NbTi₃C₂N₂ (No. 139) was studied in DFT (PBEsol), where its intrinsic resistivity at 300 K equals 19.9 μΩ-cm. Ta₃Ru (No. 63) was studied in DFT (PBEsol), where its intrinsic resistivity at 300 K equals 11.7 μΩ-cm. Pt₃Au (No. 123) was studied in DFT (r2SCAN), where its intrinsic resistivity at 300 K equals 14.3 μΩ-cm. Zr₃CN (No. 148) was studied in DFT (PBEsol), where its intrinsic resistivity at 300 K equals 81.7 μΩ-cm. Within DFT (r2SCAN), Mg₆IrAg₂ (No. 164) is found to have an intrinsic resistivity at 300 K of 8.6 μΩ-cm. Within DFT (PBEsol), Ir₂CuZn₄ (No. 65) (lattice fixed to that of Ir₂AuZn₄) is found to have an intrinsic resistivity at 300 K of 6.9 μΩ-cm. Within DFT (r2SCAN), V₂Cu₃Zn (No. 123) is found to have an intrinsic resistivity at 300 K of 20.6 μΩ-cm. Within DFT (PBEsol), Ag₃Cu (No. 194) (lattice fixed to that of Pt₃Cu) is found to have an intrinsic resistivity at 300 K of 2.2 μΩ-cm. Within DFT (PBEsol), Zr₄InO₂S (No. 187) (remark: doubtful) is found to have an intrinsic resistivity at 300 K of 179.0 μΩ-cm. ZrRh (Cmcm) was studied in DFT (PBEsol), where its intrinsic resistivity at 300 K equals 27.9 μΩ-cm. Within DFT (r2SCAN), Ti₂InS (No. 160) is found to have an intrinsic resistivity at 300 K of 42.0 μΩ-cm. TaNbMo₂C₃ (No. 160) was studied in DFT (PBEsol), where its intrinsic resistivity at 300 K equals 46.5 μΩ-cm.